Computed values

Sc6Al2O (Fm-3m), Se substituting for O, 1 in 4 by MACE-MPA-0 (machine-learned potential) → substitutional energy 5.34 eV
Mn2CoO6 (P-31m) by rVV10 (remark: doubtful) → lowest q = 0 optical phonon frequency ν_opt (minus sign if imaginary) 174.1 cm-1